Calculated properties

1. tetragonal VCuZn6 (P4/mmm): PBEsol N(E) within ~0.2 eV of EF 0.450 states/eV per atom, modulus of rigidity (Hill average) 47.13 GPa, E_Hill 125.4 GPa, C11 198.0 GPa, C12 61.97 GPa, C13 112.0 GPa
2. rock-salt HgO (Fm-3m): LDA N(E) within ~0.2 eV of EF 0.392 states/eV per atom, mean Fermi speed 3.219 10⁵ m/s
3. Lu4PAsBiSb (P2/m), on the lattice of Sc4PAsBiSb: r²SCAN N(E) within ~0.2 eV of EF 0.149 states/eV per atom
4. tetragonal W5Mo4 (I4/mmm): mBEEF N(E) within ~0.2 eV of EF 0.484 states/eV per atom
5. monoclinic Ba2LaZrO6 (C2/m): HSE06 N(E) within ~0.2 eV of EF 0.849 states/eV per atom, modulus of rigidity (Hill average) 45.59 GPa, E_Hill 119.1 GPa, isotropic Poisson ratio (VRH) 0.306, polycrystalline longitudinal elastic wave velocity vl 5.239 km s⁻¹, S-wave velocity of the polycrystalline material 2.768 km s⁻¹
6. tetragonal V2Sn (I4/mmm): LDA N(E) within ~0.2 eV of EF 0.657 states/eV per atom, mean Fermi speed 3.325 10⁵ m/s
7. tetragonal Ge2SiC (P-4m2), under 12 GPa: SOGGA11 N(E) within ~0.2 eV of EF 0.098 states/eV per atom
8. tetragonal tungsten digermanide (WGe2) (I4/mmm), +2% biaxial strain in (001), no Poisson relaxation: HSE06 N(E) within ~0.2 eV of EF 0.099 states/eV per atom, strain-induced change in total energy 17.50 meV/atom, avg. in-plane stress (+ = tension) 8.972 GPa